Calculated properties

Q: What does transition-state theory on optB88-vdW//r²SCAN+rVV10 give for bis(acetylacetonato)dioxomolybdenum adsorbed on a full inhibitor layer of bis(dimethylamino)dimethylsilane (bound by SiMe2(NMe2)2 + H* → SiC4H12N* + C2H7N; 1.8 per nm²) on amorphous Al2O3 with 7.2 OH/nm² (1.11 nm² periodic slab, gas held at 10 Pa) (remark: not checked against measurements; crowded by its periodic images; one patch of a glass that a learned potential made; the slab has a lower form; with estimated vibrations)?
A: The log10 of the equilibrium fractional coverage by the intact molecule at 250 °C, ignoring reactions is -5.6.

Task: estimate the optB88-vdW//r²SCAN+rVV10 result for trihydrido(trimethylamine)aluminium adsorbed on a full inhibitor layer of aniline (bound by aniline → C6H6N* + ½ H2; 4.5 per nm²) on clean (100) surface of TiN (slab cell with a surface area of 1.78 nm²) (remark: not checked against measurements; its electronic state is in doubt).
Answer: E_ads of the molecule (negative = bound) -0.45 eV

Q: What does transition-state theory on ωB97M-V//r²SCAN+rVV10 give for the reaction Si(OH)(OtBu)3 → C12H27O4Si* + H* (by O-H scission, and then H2O leaves to the gas; Si(OH)(OtBu)3 = tris(tert-butoxy)(hydroxy)silane) at a full inhibitor layer of (dimethylamino)trimethylsilane (bound by SiMe3(NMe2) + H* → SiC3H9* + C2H7N; 2.8 per nm²) on amorphous SiO2 with 4.1 OH/nm² (1.45 nm² periodic slab, gas held at 10 Pa) (remark: not checked against measurements; a higher saddle may lie on the way; an unconfirmed saddle; one patch of a glass that a learned potential made; the slab has a lower form; with estimated vibrations)?
A: The log10 of the net turnover frequency in s⁻¹ at 150 °C, neglecting competing reactions is -24.0, the log10 of the net turnover frequency in s⁻¹ at 250 °C, neglecting competing reactions is -20.2 and the log10 of the net turnover frequency in s⁻¹ at 350 °C, neglecting competing reactions is -17.6.

Task: estimate the r²SCAN+rVV10 result for the reaction Hf(NMe2)4 → HfC8H24N4(H)* (in which the surface's O-H bond parts, with what it took from the surface in brackets; Hf(NMe2)4 = tetrakis(dimethylamido)hafnium) at a full inhibitor layer of FC6H4NH2 (bound by FC6H4NH2 + OH* → C6H5NF* + H2O; 3.3 per nm²), less one molecule per cell, on amorphous HfO2 with 6.7 OH/nm² (slab cell with a surface area of 1.19 nm²) (remark: not checked against measurements; from a constrained structure, not a true saddle; one patch of a glass that a learned potential made).
Answer: transition-state energy relative to the separated reactants -1.26 eV

Q: What does r²SCAN+rVV10 give for the reaction MoO2(acac)2 → C10H13MoO6* + H* (by C-H scission; MoO2(acac)2 = bis(acetylacetonato)dioxomolybdenum) at a full inhibitor layer of acetic acid (bound by AcOH → C2H3O2* + ½ H2; 7.4 per nm²), less one molecule per cell, on W(110) (clean surface) (slab cell with a surface area of 1.48 nm²) (remark: not checked against measurements; a product has no bond to the surface, and might desorb)?
A: The reaction energy with the products still adsorbed, referenced to the separated reactants is -0.41 eV.

Task: estimate the RPBE//r²SCAN+rVV10 result for the reaction C8H17S* → C8H17* + S* at a full inhibitor layer of 1-octanethiol (bound by OctSH → C8H17S* + ½ H2; 5.7 per nm²) on Ru(0001) (clean surface) (slab cell with a surface area of 1.57 nm²) (remark: r2SCAN+rVV10 missed its lab check on layers' densities and losses).
Answer: reaction barrier 0.85 eV

Task: estimate the transition-state theory on r²SCAN+rVV10 result for bis(ethylcyclopentadienyl)ruthenium adsorbed on a full inhibitor layer of butanethiol (bound by BuSH → C4H9S* + ½ H2; 5.9 per nm²), less one molecule per cell, on bare Cu(100) (1.01 nm² cell, gas at 10 Pa) (remark: not checked against measurements; crowded by its periodic images; the reference layer relaxed to a lower form; with estimated vibrations).
Answer: log10 of the equilibrium fractional coverage by the intact molecule at 250 °C, ignoring reactions -8.5

Q: What does transition-state theory on ωB97M-V//r²SCAN+rVV10 give for the reaction [C4H9O3P]H* + MoO2Cl2 → [C4H9O3P]MoO2Cl* + HCl at a full inhibitor layer of butylphosphonic acid (bound by BuPO3H2 + OH* → PC4H10O3* + H2O; 1.4 per nm²) on amorphous WO3 with 4.1 OH per nm² (a model of tungsten's native oxide) (1.46 nm² cell, gas at 10 Pa) (remark: not checked against measurements; one patch of a glass that a learned potential made; with estimated vibrations)?
A: The log10 of the first-order rate constant for reaction of the adsorbed species, in s⁻¹, at 400 °C is 9.2.

Q: What does r²SCAN+rVV10 give for the reaction Ge-H* + MoCl5 → Ge-MoCl4* + HCl on Si0.5Ge0.5(100), with OH on each dimer's Si and H on its Ge, on alternate sides of the row (1.22 nm² cell) (remark: this method missed its lab check on barriers; a higher saddle may lie on the way; an unconfirmed saddle; one random arrangement of the alloy)?
A: The activation energy E_a referenced to the adsorbed state is 0.84 eV and the transition-state energy relative to the separated reactants is -0.82 eV.

Q: What does transition-state theory on rev-vdW-DF2//r²SCAN+rVV10 give for MoO2Cl2 adsorbed on a full inhibitor layer of iodoethane (bound by EtI → C2H5* + I*; 2.6 per nm²) on Mo(110) (clean surface) (slab cell with a surface area of 1.54 nm²) (remark: not checked against measurements; the inhibitors move aside, over an unknown barrier; with estimated vibrations)?
A: The Arrhenius activation energy of molecular desorption at 400 °C is 2.34 eV, the log10 of the rate constant for non-dissociative desorption in s⁻¹ at 250 °C is -4.4, the log10 of the rate constant for non-dissociative desorption in s⁻¹ at 400 °C is 0.7 and the log10 of the rate constant for non-dissociative desorption in s⁻¹ at 550 °C is 3.9.

Q: What does transition-state theory on r²SCAN+rVV10 give for the reaction N-H* + Ru(EtCp)2 → N-Ru(EtCp)* + EtCpH (Ru(EtCp)2 = bis(ethylcyclopentadienyl)ruthenium) at a full inhibitor layer of phenol (bound by phenol → C6H5O* + H*; 1.7 per nm²), less one molecule per cell, on amorphous Si3N4 with 4.3 NH2 and 4.3 NH per nm² (1.16 nm² cell, gas at 10 Pa) (remark: not checked against measurements; an unconfirmed saddle; its edge-sharing tetrahedra may be unusually reactive; one patch of a glass that a learned potential made; the slab has a lower form; with estimated vibrations)?
A: The log10 of the net turnover frequency in s⁻¹ at 150 °C, neglecting competing reactions is -21.3, the log10 of the net turnover frequency in s⁻¹ at 250 °C, neglecting competing reactions is -16.4 and the log10 of the net turnover frequency in s⁻¹ at 350 °C, neglecting competing reactions is -13.2.